Relaxed structures from a DFT study of Ge on Ga's site at the As core of the 90° Shockley partial in GaAs (F-43m)

They can include metastable forms and reference structures, such as a clean host or a free molecule. Learned potentials proposed many of the starting structures, and made any amorphous part.

The defect in the dipole's cell (As288Ga287Ge, charge -2, net moment 1 μB), relaxed in r2SCAN:
576
Lattice="19.6274 -19.6999 0.0151 21.968 19.6999 -0.0305 0 0 16.0337" pbc="T T T"
Ga 22.715 -15.997 0.008
As 10.974 -10.287 0.01
As 17.958 -10.269 0.004
As 20.321 -6.985 0.001
Ga 29.507 -6.193 0
Ga 8.601 -6.121 0.011
As 29.577 -3.752 0.008
As 36.242 -3.791 0.022
As 8.511 -3.662 0.013
As 22.758 -3.698 -0.002
Ga 3.821 -2.866 0.009
Ga 18.192 -2.877 -0.004
Ga 25.076 -2.863 -0.007
As 18.528 -0.431 -0.004
Ga 35.82 0.28 0.041
Ga 1.128 0.412 0.02
As 35.392 2.746 -0.001
As 21.13 2.865 -0.008
As 28.084 2.864 0.002
Ga 16.638 3.749 -0.007
Ga 23.46 3.704 -0.004
As 30.57 6.093 0.01
As 16.71 6.183 -0.005
As 23.577 6.16 -0.009
Ga 32.921 6.908 -0.01
Ga 19.004 6.989 -0.011
Ga 25.906 6.981 -0.002
As 19.027 9.433 -0.01
As 25.946 9.441 -0.01
Ga 14.434 10.217 0.008
Ga 21.324 10.262 -0.015
Ga 28.274 10.26 -0.001
As 14.411 12.649 0.038
As 21.29 12.714 -0.019
As 28.252 12.725 -0.014
Ga 16.691 13.479 -0.003
Ga 23.589 13.542 -0.02
As 23.489 15.995 -0.027
Ga 18.857 16.797 -0.018
Ga 31.86 -2.923 0.075
As 3.468 -0.415 0.076
Ga 7.916 0.4 0.053
Ga 30.489 3.605 0.061
As 32.303 -0.519 0.168
Ga 13.887 0.619 0.266
Ga 11.644 0.612 1.302
As 12.245 -3.574 1.848
Ga 12.182 -6.06 1.937
As 28.742 -0.459 1.949
As 10.966 2.935 1.891
Ga 8.704 7.026 1.938
As 16.963 -16.837 2.004
Ga 19.264 -15.998 2.01
As 19.16 -13.542 2.007
As 26.046 -13.499 1.983
Ga 14.456 -12.767 2.013
Ga 21.465 -12.719 2.005
As 14.462 -10.278 2.004
As 21.436 -10.263 2.002
As 28.313 -10.243 1.979
Ga 30.624 -9.482 1.988
Ga 9.819 -9.406 2.018
Ga 16.795 -9.444 2.01
Ga 23.739 -9.431 2.001
As 30.622 -7.057 1.99
As 16.84 -6.974 2.015
As 23.771 -6.98 2
As 9.833 -6.908 2.008
Ga 19.177 -6.159 2.009
Ga 26.078 -6.166 1.993
As 5.037 -3.668 2.021
As 19.304 -3.699 2.016
As 26.171 -3.714 1.992
Ga 21.641 -2.864 2.005
Ga 28.475 -2.91 1.993
Ga 35.147 -2.892 2.027
Ga 14.687 -2.815 1.975
As 34.658 -0.522 2.002
As 21.919 -0.412 2.013
Ga 17.498 0.405 2.029
Ga 24.25 0.433 1.995
Ga 39.301 0.408 1.968
As 4.237 2.874 1.997
As 17.71 2.862 1.998
As 24.6 2.878 2.004
Ga 34.144 3.524 2.002
Ga 20.013 3.693 2.001
Ga 26.967 3.692 2.023
Ga 6.49 3.759 1.957
Ga 13.207 3.825 1.962
As 34.093 6.041 1.991
As 20.126 6.148 1.994
As 13.267 6.244 1.992
As 27.07 6.156 2.005
Ga 29.428 6.938 2.028
Ga 15.573 6.988 1.998
Ga 22.433 6.985 1.997
As 15.585 9.42 2.006
As 22.475 9.442 1.992
As 29.46 9.428 2.002
Ga 17.877 10.237 1.996
Ga 24.788 10.274 1.993
As 17.846 12.677 1.996
As 24.768 12.734 1.988
Ga 20.126 13.522 1.987
Ga 27.085 13.571 1.993
As 20.028 15.97 1.979
Ga 22.301 16.813 1.976
As 21.992 19.269 1.979
Ga 32.897 -6.215 2.055
As 32.885 -3.783 2.114
Ga 7.355 -2.791 2.059
As 15.208 -0.403 2.057
Ga 4.662 0.426 2.063
As 31.693 2.736 2.057
As 7.045 -0.336 2.199
Ga 31.094 0.303 2.153
As 11.755 -0.362 3.63
Ga 11.196 -2.753 3.908
Ga 27.67 0.39 3.937
Ga 35.906 0.37 3.864
Ga 9.855 3.811 3.92
As 9.845 6.243 3.935
As 20.432 -16.826 4.016
Ga 22.723 -15.996 4.018
As 15.68 -13.547 4.011
As 22.615 -13.543 4.01
Ga 17.997 -12.721 4.012
Ga 24.907 -12.716 4.002
As 10.981 -10.274 4.018
As 17.973 -10.261 4.009
As 24.869 -10.269 4.002
Ga 27.165 -9.465 3.989
Ga 13.304 -9.399 3.999
Ga 20.291 -9.441 4.008
As 20.333 -6.984 4.007
As 27.169 -7.033 3.996
As 13.326 -6.907 3.978
Ga 29.479 -6.307 3.991
Ga 22.647 -6.151 4.004
Ga 15.682 -6.116 4.018
Ga 8.68 -6.007 4.019
As 29.485 -3.897 3.977
As 36.268 -3.772 4.008
As 22.769 -3.697 4.003
As 15.779 -3.648 4.029
As 8.708 -3.497 4.026
Ga 3.798 -2.875 4.014
Ga 18.162 -2.856 4.019
Ga 25.086 -2.869 3.997
As 3.462 -0.419 4.016
As 25.352 -0.418 3.993
As 38.243 -0.434 3.982
Ga 1.143 0.419 3.998
Ga 14.052 0.395 4.044
Ga 20.842 0.418 4.046
As 28.142 2.825 4.016
As 35.44 2.819 3.992
As 14.278 2.871 3.951
As 21.137 2.869 4.008
As 7.572 3.003 3.987
Ga 16.574 3.68 3.994
Ga 23.466 3.709 4.006
Ga 37.746 3.691 3.978
As 16.679 6.133 3.998
As 30.596 6.071 4.042
As 23.587 6.169 4
Ga 32.939 6.926 3.995
Ga 12.137 7.031 3.994
Ga 18.979 6.956 3.997
Ga 25.917 7 4.002
As 19.016 9.405 3.994
As 12.132 9.457 3.996
As 25.968 9.467 3.996
Ga 14.44 10.224 4.006
Ga 21.312 10.249 3.995
Ga 28.303 10.303 3.997
As 14.425 12.653 4.018
As 21.284 12.701 3.99
As 28.312 12.787 3.99
Ga 16.703 13.491 4
Ga 23.581 13.534 3.989
As 23.474 15.987 3.983
Ga 18.885 16.81 3.986
Ga 31.714 -3.021 4.134
As 18.502 -0.411 4.085
Ga 30.583 3.567 4.072
Ga 8.077 0.615 4.285
As 31.224 -0.619 4.579
Ga 10.313 0.605 5.325
As 28.948 -0.595 5.767
As 34.9 -0.467 5.893
As 10.937 2.931 5.902
As 16.966 -16.828 6.023
Ga 19.27 -15.997 6.025
As 19.163 -13.539 6.021
As 26.043 -13.497 6.022
Ga 14.506 -12.713 6.014
Ga 21.469 -12.72 6.018
As 21.437 -10.263 6.015
As 14.486 -10.241 6.002
As 28.313 -10.248 5.994
Ga 30.616 -9.462 6.018
Ga 9.821 -9.401 6.02
Ga 16.817 -9.428 6.012
Ga 23.739 -9.434 6.005
As 16.859 -6.967 6.007
As 23.77 -6.984 6.009
As 30.616 -7.034 6.02
As 9.832 -6.907 6.022
Ga 32.92 -6.271 6.044
Ga 19.194 -6.154 6.012
Ga 26.078 -6.182 6.003
Ga 12.179 -6.058 6.003
As 5.011 -3.696 6.011
As 19.325 -3.699 6.009
As 26.162 -3.736 6.004
As 12.232 -3.569 6.002
Ga 28.47 -2.99 5.966
Ga 21.664 -2.864 6.012
Ga 35.117 -2.932 5.987
Ga 7.316 -2.811 6.01
As 21.99 -0.417 6.025
Ga 24.316 0.434 6.015
Ga 39.342 0.422 5.978
As 4.229 2.88 6.013
As 17.683 2.861 6.008
As 24.616 2.883 6.006
Ga 13.227 3.722 5.965
Ga 19.999 3.685 6.003
Ga 26.979 3.696 5.99
Ga 34.253 3.667 6.011
Ga 6.493 3.761 6.016
As 20.118 6.143 6.002
As 34.156 6.138 6
As 13.253 6.172 5.984
As 27.075 6.161 6.002
Ga 8.708 7.014 5.958
Ga 15.553 6.964 5.998
Ga 22.427 6.979 5.999
Ga 29.425 6.965 6.013
As 15.577 9.403 6.003
As 22.47 9.435 5.998
As 29.458 9.447 6.003
Ga 17.874 10.218 5.996
Ga 24.783 10.265 5.996
As 17.855 12.659 5.989
As 24.758 12.721 5.992
Ga 20.132 13.522 5.994
Ga 27.073 13.551 5.988
As 20.041 15.975 5.989
Ga 22.315 16.822 5.993
As 22.047 19.285 5.997
As 32.894 -3.845 6.083
Ga 14.642 -2.785 6.055
As 6.761 -0.4 6.09
Ga 4.481 0.417 6.056
Ga 17.312 0.416 6.078
As 31.921 2.798 6.087
As 14.921 -0.333 6.198
Ga 32.635 0.403 6.288
As 10.203 -0.387 7.633
Ga 10.82 -2.776 7.909
Ga 27.947 0.416 7.921
Ga 35.956 0.366 7.898
Ga 9.868 3.779 7.923
As 20.43 -16.825 8.036
Ga 22.719 -15.993 8.031
As 15.677 -13.541 8.026
As 22.623 -13.534 8.024
Ga 17.996 -12.716 8.027
Ga 24.905 -12.671 8.014
As 10.984 -10.26 8.029
As 17.972 -10.253 8.023
As 24.883 -10.227 8.013
Ga 13.316 -9.423 8.011
Ga 20.292 -9.434 8.02
Ga 27.188 -9.421 7.999
As 20.335 -6.974 8.021
As 27.216 -6.974 8.009
As 13.359 -6.948 7.987
Ga 29.524 -6.179 8.023
Ga 8.602 -6.119 8.028
Ga 15.708 -6.143 8.015
Ga 22.656 -6.146 8.017
As 36.262 -3.806 7.971
As 8.511 -3.661 8.031
As 15.837 -3.686 8.01
As 22.788 -3.687 8.017
As 29.586 -3.725 8.015
Ga 3.827 -2.865 8.032
Ga 18.198 -2.871 8.017
Ga 25.116 -2.853 8.009
As 18.535 -0.426 8.018
As 25.532 -0.413 7.955
As 38.264 -0.443 7.982
Ga 20.859 0.418 8.007
As 35.442 2.809 8.016
As 7.626 2.883 7.997
As 21.132 2.868 8.007
As 28.188 2.864 7.968
As 14.352 3.002 8.002
Ga 30.6 3.619 8.035
Ga 23.461 3.707 8
Ga 37.75 3.695 8.009
Ga 16.633 3.753 8.009
As 30.601 6.108 8.009
As 9.838 6.214 7.958
As 16.706 6.187 8.007
As 23.577 6.163 8.004
Ga 32.943 6.945 8.004
Ga 12.134 6.997 7.987
Ga 19.001 6.989 8.005
Ga 25.906 6.983 8
As 12.132 9.429 7.998
As 19.028 9.431 8.004
As 25.946 9.443 8.002
Ga 14.439 10.199 8.01
Ga 21.323 10.262 8.002
Ga 28.274 10.266 8.005
As 14.425 12.627 8.029
As 21.294 12.713 8
As 28.251 12.729 7.999
Ga 16.707 13.459 7.985
Ga 23.593 13.543 8
As 23.495 15.996 7.998
Ga 18.877 16.793 7.988
Ga 31.912 -3.021 8.148
As 3.482 -0.413 8.106
Ga 1.149 0.419 8.063
Ga 7.914 0.401 8.073
Ga 13.882 0.62 8.285
As 32.481 -0.632 8.555
Ga 11.64 0.612 9.32
As 34.739 -0.638 9.754
As 12.245 -3.572 9.866
As 10.964 2.934 9.909
As 16.967 -16.833 10.041
Ga 19.271 -15.994 10.041
As 19.162 -13.539 10.032
As 26.046 -13.497 10.003
Ga 14.462 -12.761 10.03
Ga 21.469 -12.714 10.027
As 14.465 -10.273 10.023
As 21.443 -10.257 10.023
As 28.308 -10.241 10.001
Ga 30.613 -9.476 10.016
Ga 9.821 -9.401 10.038
Ga 16.799 -9.441 10.029
Ga 23.747 -9.421 10.021
As 16.845 -6.97 10.033
As 23.788 -6.969 10.02
As 30.611 -7.047 10.025
As 9.834 -6.905 10.028
Ga 19.184 -6.155 10.026
Ga 12.182 -6.057 9.957
Ga 26.097 -6.148 10.014
As 5.037 -3.67 10.043
As 19.318 -3.694 10.032
As 26.21 -3.693 10.016
Ga 35.138 -3.053 9.983
Ga 21.66 -2.857 10.018
Ga 28.526 -2.89 10.03
Ga 14.687 -2.813 9.993
As 21.984 -0.409 10.007
As 28.868 -0.441 10.007
Ga 17.495 0.409 10.043
Ga 24.35 0.425 9.965
Ga 39.287 0.413 10.011
As 4.239 2.875 10.019
As 17.709 2.867 10.013
As 24.62 2.877 9.991
Ga 34.135 3.544 10.015
Ga 20.012 3.698 10.014
Ga 26.983 3.684 9.98
Ga 6.491 3.761 9.977
Ga 13.206 3.824 9.98
As 34.098 6.054 10.004
As 13.267 6.242 10.009
As 20.124 6.152 10.011
As 27.077 6.152 9.995
Ga 8.702 7.026 9.959
Ga 15.574 6.985 10.014
Ga 22.433 6.986 10.009
Ga 29.427 6.957 10.013
As 15.585 9.415 10.019
As 22.474 9.443 10.009
As 29.459 9.441 10.007
Ga 17.876 10.233 10.008
Ga 24.788 10.272 10.008
As 17.846 12.673 10.003
As 24.768 12.732 10.007
Ga 20.126 13.519 10.003
Ga 27.086 13.569 10.011
As 20.025 15.968 9.996
Ga 22.298 16.814 9.997
As 21.981 19.27 10.01
Ga 32.92 -6.33 10.073
As 32.904 -3.925 10.147
Ga 7.355 -2.792 10.08
As 15.206 -0.402 10.072
Ga 4.666 0.427 10.093
As 31.686 2.797 10.088
As 7.047 -0.336 10.222
Ga 31.172 0.381 10.326
As 11.755 -0.362 11.647
Ga 11.196 -2.753 11.927
Ga 9.855 3.808 11.938
As 20.437 -16.826 12.04
Ga 22.727 -15.991 12.04
As 15.649 -13.581 12.033
As 22.621 -13.536 12.03
Ga 17.975 -12.74 12.034
Ga 24.913 -12.702 12.022
As 10.979 -10.284 12.038
As 17.963 -10.276 12.028
As 24.883 -10.25 12.021
Ga 13.299 -9.407 12.02
Ga 20.285 -9.447 12.026
Ga 27.18 -9.43 12.011
As 20.334 -6.987 12.024
As 27.203 -6.986 12.02
As 13.325 -6.913 11.997
Ga 29.509 -6.206 12.031
Ga 15.68 -6.119 12.035
Ga 22.651 -6.148 12.021
Ga 8.68 -6.008 12.039
As 29.57 -3.764 12.037
As 36.257 -3.796 12.02
As 15.78 -3.651 12.043
As 22.783 -3.692 12.019
As 8.708 -3.498 12.045
Ga 3.793 -2.877 12.034
Ga 18.163 -2.855 12.03
Ga 25.106 -2.859 12.017
As 38.104 -0.452 11.952
As 3.451 -0.421 12.038
As 25.394 -0.407 12.004
Ga 35.683 0.301 11.978
Ga 1.128 0.415 12.027
Ga 20.86 0.416 12.032
Ga 27.714 0.446 11.963
As 35.37 2.763 12.006
As 14.28 2.87 11.968
As 21.145 2.868 12.012
As 28.097 2.878 12.014
As 7.573 3.001 12.005
Ga 16.576 3.683 12.011
Ga 23.476 3.703 12.004
Ga 37.704 3.651 12.008
As 16.679 6.137 12.018
As 30.569 6.125 12.042
As 9.845 6.239 11.953
As 23.591 6.164 12.007
Ga 32.928 6.912 12.017
Ga 12.135 7.026 12.011
Ga 18.979 6.961 12.015
Ga 25.922 6.99 12.004
As 19.012 9.412 12.015
As 12.132 9.45 12.013
As 25.97 9.459 12.006
Ga 14.446 10.194 12.033
Ga 21.31 10.249 12.012
Ga 28.302 10.3 12.011
As 21.277 12.702 12.01
As 28.312 12.784 12.007
Ga 16.701 13.47 12.011
Ga 23.576 13.532 12.008
As 23.467 15.985 12.004
Ga 18.865 16.803 11.994
Ga 31.852 -2.959 12.143
As 18.513 -0.41 12.086
Ga 14.052 0.396 12.059
Ga 30.489 3.652 12.06
As 14.433 12.612 12.058
As 32.302 -0.557 12.275
Ga 8.081 0.614 12.305
Ga 10.316 0.605 13.343
As 10.94 2.93 13.919
As 16.942 -16.848 14.038
Ga 19.252 -16.009 14.039
As 19.152 -13.55 14.038
As 26.043 -13.497 14.038
Ga 14.441 -12.788 14.034
Ga 21.461 -12.723 14.034
As 14.455 -10.295 14.018
As 21.436 -10.264 14.031
As 28.311 -10.249 14.011
Ga 16.79 -9.46 14.029
Ga 30.611 -9.464 14.029
Ga 9.818 -9.408 14.04
Ga 23.741 -9.425 14.022
As 16.845 -6.991 14.022
As 23.778 -6.972 14.026
As 30.612 -7.038 14.036
As 9.832 -6.912 14.04
Ga 19.181 -6.168 14.025
Ga 26.087 -6.15 14.023
Ga 12.178 -6.062 14.02
As 5.011 -3.701 14.027
As 19.315 -3.709 14.02
As 26.189 -3.695 14.029
As 12.233 -3.572 14.018
Ga 35.142 -2.977 14.035
Ga 21.653 -2.871 14.019
Ga 28.506 -2.905 14.038
Ga 7.315 -2.813 14.027
As 34.759 -0.584 14.028
As 21.969 -0.422 14.024
As 28.736 -0.432 14.001
Ga 24.284 0.436 14.007
Ga 39.235 0.391 13.981
As 4.234 2.878 14.03
As 17.689 2.861 14.022
As 24.596 2.883 14.02
Ga 34.114 3.475 14.039
Ga 13.23 3.72 13.981
Ga 20.007 3.683 14.015
Ga 26.947 3.709 14.024
Ga 6.496 3.762 14.033
As 34.075 6.008 14.019
As 20.121 6.142 14.017
As 13.256 6.169 13.999
As 27.063 6.169 14.021
Ga 8.707 7.013 13.973
Ga 15.555 6.962 14.023
Ga 22.433 6.973 14.013
Ga 29.41 6.972 14.042
As 15.577 9.401 14.039
As 22.471 9.431 14.013
As 29.453 9.45 14.025
Ga 17.87 10.229 14.02
Ga 24.785 10.257 14.012
As 17.839 12.672 14.023
As 24.758 12.714 14.008
Ga 20.119 13.526 14.013
Ga 27.072 13.545 14.006
As 20.017 15.978 14.007
Ga 22.293 16.822 14.007
As 21.978 19.28 13.998
Ga 32.914 -6.286 14.072
As 32.906 -3.88 14.119
Ga 14.643 -2.786 14.07
As 6.761 -0.402 14.107
Ga 4.482 0.415 14.07
Ga 17.32 0.415 14.085
As 31.618 2.724 14.073
As 14.927 -0.334 14.211
Ge 31.107 0.245 14.202
As 10.206 -0.388 15.649
Ga 10.821 -2.777 15.925
Ga 9.87 3.779 15.938
As 20.427 -16.83 16.043
As 15.652 -13.57 16.04
As 22.62 -13.539 16.037
Ga 17.974 -12.733 16.04
Ga 24.901 -12.675 16.029
As 24.878 -10.232 16.028
Ga 13.304 -9.441 16.024
Ga 20.28 -9.444 16.034
Ga 27.181 -9.426 16.014
As 13.353 -6.961 16.001
As 27.203 -6.983 16.024
Ga 15.701 -6.152 16.029
Ga 22.64 -6.155 16.031
As 15.832 -3.693 16.024
As 38.19 -0.452 16.009
As 25.349 -0.411 16.022
Ga 20.848 0.416 16.017
Ga 27.67 0.432 16.011
As 7.629 2.883 16.012
As 14.356 3.002 16.019
Ga 37.699 3.663 16.013
As 9.84 6.213 15.972
Ga 12.137 6.994 15.999
As 12.134 9.424 16.005
